At the harmonic transition-state theory on optB88-vdW//rev-vdW-DF2 level, the reaction RhCp(CO)2* → RhCp(CO)* + CO* on Rh(211) (remark: the same calculation in rev-vdW-DF2 missed its lab check on barriers; an adsorbate's ring lies on the surface, and has nearly left its metal; the path may not begin at the reactant's pose; it probably has a faster way to split) shows a log10 of the reverse rate coefficient in s⁻¹ per surface site at 300 °C, for unit coverages of the reacting species of 8.9. At the harmonic transition-state theory on r2SCAN+rVV10//rev-vdW-DF2 level, the elementary step SiH2I2* → SiHI2* + H* on NiSi(111) (Ni/Si termination, CO precoverage 8.6 nm⁻²) (lateral cell area: 1.16 nm²) (remark: the same calculation in rev-vdW-DF2 missed its lab check on clean surfaces' barriers; the surface itself rearranges; the layer rearranges into a higher form than its reference, and a lower one may exist; the barrier may be too low, as DFT didn't follow the whole path) shows a log10 of the reverse rate coefficient in s⁻¹ per surface site at 300 °C, for unit coverages of the reacting species of 1.0 and a common logarithm of the reaction probability per surface collision from the gas phase at 300 °C, layer blocking not included of -17.7. According to harmonic transition-state theory on optB88-vdW//rev-vdW-DF2, the elementary step CH3C(C)O* → O* + CH3CC* on an Si-terminated MnP-type RhSi(011) slab (lattice setting b < a < c) carrying 15.2 preadsorbed Si per nm² (lateral cell area: 1.58 nm²) (remark: the same calculation in rev-vdW-DF2 missed its lab check on clean surfaces' barriers; the barrier may be too high, as the path starts above the reactants' lowest state; the surface itself rearranges) has a log10 of the reverse rate coefficient in s⁻¹ per surface site at 300 °C, for unit coverages of the reacting species of -3.3. According to harmonic transition-state theory on RPBE//rev-vdW-DF2, HBr* dissociation to Br* and H* on the Hf/N-terminated HfN(100) surface (remark: probably too high; no saddle, as the path falls straight to the products; a reactant or product has no intact minimum) has a log10 of the reverse rate coefficient in s⁻¹ per surface site at 300 °C, for unit coverages of the reacting species of -9.0.